DFT results

With r²SCAN, we obtain for the 19 non-hydroxyl O atoms (those within 4 Å of the defect) at an O vacancy holding two H (charge +2; as one H on metal and a hydroxyl; the missing O was bonded to 4 In; nearest metals In at 2.1 Å, In at 2.2 Å, In at 2.3 Å, In at 2.7 Å and In at 3.6 Å) in a-In–Ga–Zn–O with cation ratio In:Ga:Zn = 4:1:1 (remark: not checked against measurements; a learned potential made the glass; includes a lasting rearrangement of the glass; without the cell's charged background, about 0.2 eV higher per unit of positive charge) a mean initial-state O 1s binding-energy shift (relative to the same atoms without the defect) of 0.09 eV.

Calculations on the 20 O atoms (those within 4 Å of the defect) at an O vacancy holding one H (charge -1; as H on metal; the missing O was bonded to 1 In, 1 Ga and 2 Zn; nearest metals Zn at 1.6 Å, In at 1.6 Å, Zn at 2.1 Å, Zn at 2.4 Å and Ga at 2.9 Å) in a-In–Ga–Zn–O with cation ratio In:Ga:Zn = 1:1:4 with r²SCAN (remark: not checked against measurements; a learned potential made the glass; it may ionize in a larger cell; metals trap two of the electrons, and in HSE06 such forms are almost never as stable as charge +1; without the cell's charged background, about 0.2 eV higher per unit of positive charge) yield a mean initial-state O 1s binding-energy shift (relative to the same atoms without the defect) of -0.03 eV.

Calculations on the 12 non-hydroxyl O atoms (those within 4 Å of the defect) at interstitial H (charge -1; as a hydroxyl; nearest metals Ga at 2.3 Å, In at 2.5 Å, In at 2.8 Å, In at 3.1 Å and In at 3.4 Å) in amorphous ternary oxide containing indium and gallium in a mole ratio of 1 to 1 with r²SCAN (remark: not checked against measurements; a learned potential made the glass; metals trap two of the electrons, and in HSE06 such forms are almost never as stable as charge +1; includes a lasting rearrangement of the glass; without the cell's charged background, about 0.2 eV higher per unit of positive charge) yield a mean initial-state O 1s binding-energy shift (relative to the same atoms without the defect) of 0.04 eV.

With r²SCAN, we obtain for the 12 O atoms (those within 4 Å of the defect) at an O vacancy (charge 0; the missing O was bonded to 2 In, 1 Ga and 1 Zn; nearest metals Ga at 1.4 Å, In at 2.0 Å, Zn at 2.5 Å, In at 2.7 Å and Zn at 3.2 Å) in InGaZnO₄ with an amorphous structure (remark: not checked against measurements; a learned potential made the glass) a mean initial-state O 1s binding-energy shift (relative to the same atoms without the defect) of -0.07 eV.

Calculations on the 11 O atoms (those within 4 Å of the defect) at an O vacancy (charge 0; the missing O was bonded to 2 Ga and 2 Zn; nearest metals Ga at 1.6 Å, Ga at 1.7 Å, Zn at 2.6 Å, Zn at 2.8 Å and Zn at 3.3 Å) in amorphous ternary oxide containing gallium and zinc in a mole ratio of 1 to 2 with r²SCAN (remark: not checked against measurements; a learned potential made the glass; includes a lasting rearrangement of the glass) yield a mean initial-state O 1s binding-energy shift (relative to the same atoms without the defect) of -0.09 eV.

Calculations on the 14 O atoms (those within 4 Å of the defect) at interstitial H (charge -1; as H on metal; nearest metals Ga at 1.8 Å, In at 2.0 Å, Zn at 2.4 Å, In at 2.5 Å and Ga at 2.8 Å) in a-In–Ga–Zn–O with cation ratio In:Ga:Zn = 3:2:1 with r²SCAN (remark: not checked against measurements; a learned potential made the glass; usually not the lowest form at this charge; includes a lasting rearrangement of the glass; without the cell's charged background, about 0.2 eV higher per unit of positive charge) yield a mean initial-state O 1s binding-energy shift (relative to the same atoms without the defect) of -0.06 eV.

Calculations on the model's 6 O atoms bonded to one Hf and one Si in the amorphous SiO2 on the channel's lower face in a stack of HfO2/SiO2 on Si(001) (model 2) with PBEsol on HSE06 geometries (remark: atoms' shifts narrowly missed their lab check; one small model of the interface; includes this model's interface dipole) yield a mean initial-state O 1s binding-energy shift (relative to the mean line inside the amorphous SiO2 on the channel's upper face) of -1.11 eV, a lowest initial-state O 1s binding-energy shift (relative to the mean line inside the amorphous SiO2 on the channel's upper face) of -1.28 eV and a highest initial-state O 1s binding-energy shift (relative to the mean line inside the amorphous SiO2 on the channel's upper face) of -0.94 eV.

Calculations on the 13 non-hydroxyl O atoms (those within 4 Å of the defect) at interstitial H (charge +1; as a hydroxyl; nearest metals Ga at 2.3 Å, Zn at 2.6 Å, Ga at 2.9 Å, In at 3.1 Å and Ga at 3.2 Å) in amorphous In-Ga-Zn oxide (In:Ga:Zn = 2:2:1) with r²SCAN (remark: not checked against measurements; a learned potential made the glass; includes a lasting rearrangement of the glass; without the cell's charged background, about 0.2 eV higher per unit of positive charge) yield a mean initial-state O 1s binding-energy shift (relative to the same atoms without the defect) of 0.05 eV.